Calculated properties

La6AuGa (C2/m), Zn substituting for Au, 1 in 4
functional: DFT-r2SCAN
substitution energy: 0.95 eV

ThCr2Si2-type GdIr₂Si₂(1 0 0) slab, 6.1 Å film
functional: DFT-r2SCAN
remark: not the ground state
work function: 4.38 eV

MnPt₃(0001) slab (P6₃/mmc), 4.5 Å film
functional: DFT-r2SCAN
surface energy: 1.66 J/m2

Y₃Pt₂AuZn₃ (P6̄2m)
functional: DFT-PBEsol
remark: without LO-TO splitting
top optical phonon: 188 cm-1

Y₈CGe₃Te₄ (R3̄m), neutral Te vacancy (site 2 of 2), 32-atom cell, from the pure elements
functional: MACE-MPA-0 (machine-learned potential)
defect formation energy: 3.32 eV

SrAgIn (P-62m)
functional: DFT-PBEsol
elastic constant C33: 70.67 GPa
elastic constant C44: 29.84 GPa
Poisson's ratio (Hill average): 0.282
longitudinal speed of sound in a polycrystal: 3.403 km/s
transverse speed of sound in a polycrystal: 1.875 km/s
elastic Debye temperature: 209.7 K

SrGa₂S₂Se₂ (Cccm), neutral Ga vacancy, 42-atom cell, from the pure elements
functional: DFT-r2SCAN
defect formation energy: 4.69 eV

MgZrO₃ (R3̄), Al at the Mg position, 1 in 8
functional: r2SCAN+D3(BJ)-ATM
net spin moment of the cell: 1 μB
largest spin moment on one atom: 0.166 μB

FeRh₄Si₂(0001) slab (R3̄m), 6.6 Å film
functional: SOGGA
net moment: 0.62 μB/atom

NiYb, slab cut parallel to the (010) plane, about 10 Å thick
functional: DFT-HSE06
work function: 3.25 eV

ZrFeNi₄ (F4̄3m), Cu at the Ni position, 1 in 16
functional: PBEsol+DMFT
largest lasting moment of a d shell in the paramagnet: 2.601 μB
largest instantaneous moment of a d shell: 2.764 μB

RbFeS₂ (C2/m), Te at the S position (2-fold site), 1 in 20
functional: N12-SX
calculated widest gap near the Fermi level: 1.829 eV
calculated gap between filled and empty levels: 1.829 eV
net spin moment of the cell: 0.000 μB
largest spin moment on one atom: 3.085 μB

Ti₄As₃ (I4̄3d), neutral Ti vacancy, 28-atom cell
functional: DFT-r2SCAN
density of states within about 0.4 eV of the Fermi level: 0.715 states/eV per atom

HgGa₂Te₂Se₂ (P1)
functional: DFT-r2SCAN
energy of formation: -0.47 eV/atom

H2InPO5 (P-1), (100) surface, 10.4 Å film
functional: rMS-RPBEl
ionization energy: 6.52 eV

Mo2SnSe6 (Cm)
functional: DFT-r2SCAN
density of states within about 0.4 eV of the Fermi level: 0.280 states/eV per atom

MoOI₃Cl (Cm)
functional: rev-vdW-DF2
volume: 28.3 Å³/atom

Na₃GaH₆ (Fm3̄m)
functional: PBEsol+D3(BJ)
hole mass (harmonic mean over directions): 0.759 m_e

In₃Se₂ (R3̄m)
functional: PET-OMAD-S (machine-learned potential)
energy of formation: -0.37 eV/atom

ZrTi₂Ni₉(0001) slab (R3̄m), 12.5 Å film
functional: DFT-HSE06
remark: doubtful: it includes the strain energy of another functional's geometry
surface energy: 2.32 J/m2

MgZnGa2Al2O8 (Imm2)
functional: MACE-MPA-0 (machine-learned potential)
elastic Debye temperature: 640.2 K

Ag₂AsSe₃(0 1 0) slab (Imm2), 18.0 Å film
functional: BLYP
work function: 4.87 eV

CsH₄AlO₂F₄ (C2/c)
functional: DFT (LDA)
calculated widest gap near the Fermi level: 6.162 eV
calculated gap between filled and empty levels: 6.162 eV

Ba₂MgZn₃Si₄ (P4̄m2), Sr at the Ba position, 1 in 8
functional: DFT-r2SCAN
substitution energy: -0.02 eV